InGaZnO4 quenched into the amorphous state at 270 K ps⁻¹, O atom (bonded to 2 Ga and 1 Zn; 2.54 Å from the defect) at an O vacancy holding one H (charge +1; as H on metal; the missing O was bonded to 1 In, 1 Ga and 1 Zn; nearest metals Ga at 2.0 Å, In at 2.1 Å, Zn at 2.7 Å, In at 3.1 Å and Ga at 3.4 Å) by LAK on r2SCAN geometries (remark: such values missed their lab check; a learned potential made the glass) => ¹⁷O QCC (C_Q) 5.52 MHz